HSE06 run on intermetallic Ir5Sn2 [P4/mmm, #123] finished: formation energy = 0.13 eV per atom
rSCAN run on PbTa7O9 (lead tantalum oxide) [P4/mmm, #123] (remark: doubtful: it includes the strain energy of another functional's geometry) finished: formation energy = -2.25 eV per atom
PBEsol run on Zr2SeS [Ama2] finished: formation energy = -1.45 eV per atom
rMS-RPBEl run on intermetallic Ti2In [Cmcm, #63] (remark: doubtful: it includes the strain energy of another functional's geometry) finished: formation energy = -0.18 eV per atom
r²SCAN run on Ir8Ge [I4/mmm] finished: formation energy = 0.10 eV per atom
HSE06 run on LiBa2CuAs2 (lithium barium copper arsenide) [P-6m2, #187] finished: formation energy = -1.03 eV per atom
TPSS run on BaPdAuGa [R3m] (remark: doubtful: it includes the strain energy of another functional's geometry) finished: formation energy = -0.59 eV per atom
r²SCAN run on LaAu2GaO4 [C2/m] finished: formation energy = -1.75 eV per atom
MACE-MPA-0 (machine-learned potential) run on intermetallic Ti4CoPt [P4/mmm, #123] finished: formation energy = -0.49 eV per atom
vdW-DF-cx run on FeI3 (iron iodide) [R-3, #148] finished: formation energy = -0.56 eV per atom
AM05 run on Sr2MgTe3 (strontium magnesium telluride) [P-3m1, #164], P3m1-ordered, unlike-pair fraction 17% (remark: doubtful: it includes the strain energy of another functional's geometry) finished: formation energy = -1.46 eV per atom
LDA run on Ba2Pd2SeS3 [C2, #5] (remark: doubtful: it includes the strain energy of another functional's geometry) finished: formation energy = -1.29 eV per atom
r2SCAN+D3(BJ) run on AlPSiS [P3m1] finished: formation energy = -0.62 eV per atom
r²SCAN run on Y4CoNi3Ga8 [Cm] finished: formation energy = -0.66 eV per atom
optB86b-vdW run on K2CP2 [C2/m, #12] finished: formation energy = -0.20 eV per atom
PBEsol run on Hg3SeTe2 [Cc, #9] finished: formation energy = -0.16 eV per atom
RPA@r2SCAN run on LiS (lithium sulfide) [F-43m, #216] finished: formation energy = -0.47 eV per atom
OFR2 run on PtZn2Al [P63/mmc] finished: formation energy = -0.53 eV per atom
PBEsol run on Sn2Cr3S8 (tin chromium sulfide) [C2/m, #12] finished: formation energy = -0.58 eV per atom
PBEsol run on HfTiNi2Si2 (hafnium titanium nickel silicide) [Amm2, #38] finished: formation energy = -0.39 eV per atom
LDA run on CoPtNiGa [P4/nmm] (remark: doubtful: it includes the strain energy of another functional's geometry) finished: formation energy = -0.27 eV per atom
BEEF-vdW run on InSbSe4 [P-1, #2] (remark: doubtful: it includes the strain energy of another functional's geometry) finished: formation energy = -0.20 eV per atom
optB88-vdW run on TiHfCN [P4/mmm, #123] finished: formation energy = -1.64 eV per atom
PET-OMAD-S (machine-learned potential) run on Ag2InSeS2 [Cc, #9] finished: formation energy = -0.22 eV per atom